Simulation summary

formula	symmetry	functional	EFG V$_{zz}$ (Mn) [×10²¹ V/m²]	η of the EFG at Mn	abs(C$_{Q}$) for Mn [MHz]	highest NQR transition frequency for Mn [MHz]
Cd2MnTe3	P3m1	r2SCAN+rVV10	-0.136	0.31	1.09	0.320